First-principles data

formula	space group	case	method	remark	result
amorphous-phase InGaZnO4	-	O atom (bonded to 2 Ga and 1 Zn; 3.26 Å from the defect) at an O vacancy holding one H (charge -1; as H on metal; the missing O was bonded to 1 Ga and 3 Zn; nearest metals Zn at 1.6 Å, Zn at 1.8 Å, Ga at 1.9 Å, Zn at 2.0 Å and In at 3.4 Å)	r2SCAN meta-GGA	not checked against measurements; a learned potential made the glass; metals trap two of the electrons, and in HSE06 such forms are almost never as stable as charge +1; without the cell's charged background, about 0.2 eV higher per unit of positive charge; with the core hole its sign may differ	initial-state O 1s binding-energy shift (relative to its element's mean in the defect-free film) -0.62 eV; initial-state O 1s binding-energy shift (relative to the same atom without the defect) -0.09 eV
Ti(CH3)Cl3 + SiHCl3 → Ti(SiCl3)(CH3)Cl2 + HCl (silylation, gas phase)	-	-	CCSD(T)//ωB97X-D3(BJ)	not checked against measurements	reaction enthalpy at 298 K 180.5 kJ/mol
α-Al2O3	R-3c	Pt_Al center, total magnetic moment 2 μB for q = -1 and 1 μB for q = -2	HISS	one charge is never the lowest (negative U); such values missed their lab check	relaxation energy (charge -1, from the geometry of charge -2) 2.34 eV; Huang Rhys factor (charge -1, from the geometry of charge -2) 96; effective phonon energy (charge -1, along the -1/-2 configuration coordinate) 21 meV; relaxation energy (charge -2, from the geometry of charge -1) 1.84 eV; Huang Rhys factor (charge -2, from the geometry of charge -1) 99; effective phonon energy (charge -2, along the -1/-2 configuration coordinate) 15 meV
GaSb (F-43m) with Be on 1.56% of the Ga sites (2.7×10²⁰ cm⁻³)	-	periodic array of neutral dopants, at the undoped r2SCAN+rVV10 lattice	r2SCAN meta-GGA	the same calculation in HSE06 missed its lab check	change from spin-orbit coupling in the optical effective mass (undoped host with as many holes in rigid bands) 24 %
Si2Ti	Fddd	Ca_Ti center	r2SCAN meta-GGA	not checked against measurements	solution energy (against bulk Ca and bulk Ti) 3.76 eV
Mo solute occupying a host-atom site in the Σ5 (310)/[001] symmetric tilt GB of fcc Cu	-	0.20 nm² of GB area per Mo atom, stretched perpendicular to the GB plane at 0 K, in-plane lattice parameters fixed, bicrystal of 40 sites, 3.6 Å minimum width, GBs 12 Å apart, strain measured from the undoped bicrystal length, tension taken as positive	GGA-PBEsol	-	normal stress (at 0% strain) 0.0 GPa; normal stress (at 3% strain) 5.7 GPa; normal stress (at 6% strain) 10.5 GPa; normal stress (at 9% strain) 14.4 GPa; normal stress (at 12% strain) 17.6 GPa; normal stress (at 15% strain) 20.0 GPa
[Cr(C5H7O2)(OH)(H2O)3]⁺ in aqueous solution	-	octahedral, quartet, ligand bound by 2 carbonyl O; ligand, in any protonation state: acetylacetonate	ωB97M-V/SMD//B3LYP-D4 with no outer waters	-	HOMO energy -9.100 eV; LUMO energy (may be a diffuse state) 0.149 eV; continuum solvation energy -291.0 kJ/mol; dipole moment (about the center of mass) 6.84 D
a Si dangling bond (backed by two O and one Si) near the interface of SiO2 on Si(110)	-	1.4 Å into the amorphous SiO2 from interface 1, total charge 0, reaction: Si• + HF → Si-F + H	HISS	one path at one site in one model; the released atom ends up bonded, not free; the climb out of an intermediate well exceeds this barrier; more than one step, with one saddle converged; not checked against measurements	forward barrier 0.30 eV
interstitial Mn in amorphous HfO2	-	ground-state site in each structural model, averaged over models	DD-PBE0 on r2SCAN geometries	not checked against measurements; a learned potential made the glass	transition level above valence band (+4/+3) 1.16 eV; transition level above valence band (+3/+2) 2.27 eV
clean (101) face of TiO2 in the anatase structure	-	O atom (bonded to H and C; donating an H bond to O) of intact adsorbed CF3COOH, coverage = 0.86/nm2	HSE06 ΔSCF on r2SCAN+rVV10 geometries	not checked against measurements	core-level O 1s binding-energy shift (relative to O bonded to H and C in gaseous CF3COOH) -2.23 eV
ZnF2 (110) surface	-	reaction Zn(CF3COO)* + F* + CF3COOH(g) → Zn(CF3COO)2* + HF(g) at a top Zn atom (originally bonded to 5 F), A = 1.65 nm² per surface cell	RPBE//r2SCAN+rVV10	not checked against measurements; a state may be metastable	reaction energy of the ligand's uptake 0.96 eV
amorphous oxide with a metal composition of In:Ga:Zn = 1:3:2	-	O atom (bonded to 2 In and 1 Ga; 2.63 Å from the defect) at an O vacancy (charge +2; the missing O was bonded to 2 Ga; nearest metals Ga at 1.6 Å, Ga at 2.7 Å, Zn at 2.8 Å, Ga at 3.1 Å and In at 3.5 Å)	LAK on r2SCAN geometries	such values missed their lab check; a learned potential made the glass; includes a lasting rearrangement of the glass	quadrupole coupling C_Q of ¹⁷O 4.90 MHz
(101)-oriented alpha-cristobalite SiO2 with 4.9 Q3 Si-OH surface sites per nm²	-	band of the Ru-C stretch of CH bonded to two C and Ru (mixed with the skeletal bend at C bonded to three C and Ru; skeletal bend at Ru bonded to five C and two O; one mode per cell) at the reacting site after the step O-H* + Ru(EtCp)(dmpd) → O-Ru(dmpd)* + EtCpH (dmpd = 2,4-dimethylpentadienyl), A_cell = 1.6 nm²	GGA-PBEsol	not checked against measurements; the product may have lower forms; rough, from few k-points	infrared intensity (per cell, summed over both in-plane directions) 1.3 km/mol
PRuTi	P-62m	-	GGA-PBEsol	not checked against measurements; the lattice has imaginary phonons at 295 K in one or more functionals	ballistic conductance per area (across the (0001) plane) 0.821 ×10¹⁵ S/m²; ballistic conductance per area (across the (10-10) plane) 0.330 ×10¹⁵ S/m²; ballistic conductance per area (across the (11-20) plane) 0.330 ×10¹⁵ S/m²; ballistic conductance per area (across the (10-11) plane) 0.713 ×10¹⁵ S/m²; ballistic conductance per area (mean over all planes) 0.536 ×10¹⁵ S/m²
N4Si3	-	N primary knock-on atom (PKA), beta-Si3N4, struck atom on a threefold rotation axis, 3 bonds to Si, box of 182 atoms at 0 K, initial kinetic energy 46.9 eV directed at approx. 3° to [10-10], 6° from the vector to a bonded atom, Si atom 1.7 Å ahead and 0.2 Å off the recoil line, single simulation	RPBE on r2SCAN geometries	not checked against measurements	potential energy over the perfect crystal's (at the trajectory's highest frame) 34.68 eV
S3SeZn4	P-43m	Ag_i center, ordered alloy	G0W0@r2SCAN + r2SCAN relaxation energies	a lower state may be missing; less sure for a partly filled d or f shell; the host's gap may be too narrow; not converged with the cell's size; not checked against measurements	transition level above valence band (+1/-1) 3.15 eV
unfunctionalized MgO(100)	-	ordered monolayer of the carboxylic acid C13H26O2 (R-COOH → RCOO* + H*, R = dodecyl, H* on a surface anion), 4.55 molecules per square nanometre, with 2 in the computational cell	rev-vdW-DF2	-	number of gauche bonds in the tails 0 per cell; mean number of bonds to the surface 2 per molecule; mean bond length from the molecule's O to the surface's Mg 2.05 Å
β-ZrF4(100) with one additional formula unit of ZrF4	-	ligand transfer F* + AlCl(CH3)2 → Cl* + AlF(CH3)2, which hands Cl to the added Zr atom (originally bonded to 6 F), A = 1.54 nm² per surface cell	rev-vdW-DF2//r2SCAN+rVV10	not checked against measurements	adsorption energy before reaction (negative if bound) -1.36 eV; reaction energy (from the separated reactants to the separated products) 0.14 eV; reaction energy (from the separated reactants to the adsorbed products, before desorption) -1.46 eV; desorption energy of the gaseous product 1.59 eV
HfSiO4	I41/amd	Ge on Hf's site, net spin 1 μB at charge +1 and 0 μB at charge 0	DD-r2SCAN	-	mass-weighted displacement ΔQ between the charge states (+1/0) 2.77 amu^½ Å; largest displacement of an atom between the charge states (+1/0) 0.15 Å
gas-phase dissociation As(NEtMe)2(OH) → As(NEtMe)2 + OH	-	-	r2SCAN-D4//ωB97X-D3(BJ)	not checked against measurements	bond dissociation energy at 0 K 3.52 eV
dissociative electron attachment to PtF(acetylacetonate) in the gas phase, giving PtF + the acetylacetonate anion	-	acac: acetylacetonato	r2SCAN-D4//ωB97X-D3(BJ)	not checked against measurements	thermochemical threshold energy at 0 K 1.47 eV
zinc-blende GeSi	-	Au_i center, ordered host, 1×10²⁰ defects per cm³ in charge state +1, at 300 K, within the RTA, excluding free-carrier scattering	PBEsol (partly with r2SCAN force constants) + T-matrix and Boltzmann transport	the same calculation in r2SCAN missed its lab check on dopants that give free carriers; may not be converged in the phonon mesh; the real, disordered material conducts heat much less well; rough, as an atom is too loosely held to be harmonic	phonon frequency (below which 50% of the heat is carried) 2.0 THz; phonon mean free path (below which 50% of the heat is carried) 74 nm
SiC	F-43m	interstitial Na at the C core of the 90° Shockley partial, Burgers vector 1/6⟨112⟩, line along ⟨110⟩, glide plane (111), core structure: glide set, with the double-period reconstruction, one defect per 12.3 Å of line	HSE06 on r2SCAN geometries	the same calculation in r2SCAN missed its lab check in Si	binding energy to the dislocation (positive if they attract, charge +1) 3.31 eV
Ru(CH2CHCHCH2) adsorbed on O-precovered Ru(10-15) with 8.9 O atoms per nm²	-	lateral cell area: 1.35 nm²	rev-vdW-DF2	the layer rearranges into a higher form than its reference, and a lower one may exist; the search may have missed a lower arrangement of the layer	net Bader charge on the adsorbate 0.33 e; work function change on adsorption -0.57 eV; highest harmonic wavenumber of the adsorbate 3124 cm-1